{"formula": "CuAl2", "sg": "I4/mcm", "case": "randomly placed Ar atoms on Al sites, 6.2 per 100 lattice sites, or 9% of the Al sites", "xc": "DFT (PBEsol)", "remark": "the lattice partly rebuilt itself on relaxing; a cell changed shape, which a film might not allow; not fully relaxed", "typical distance from Ar to the nearest Ar [Å]": 3.03, "typical distance from Ar to the nearest Cu [Å]": 2.86, "typical distance from Ar to the nearest Al [Å]": 2.91, "typical distance from Cu to the nearest Cu [Å]": 2.45, "typical distance from Cu to the nearest Al [Å]": 2.47, "typical distance from Al to the nearest Al [Å]": 2.71}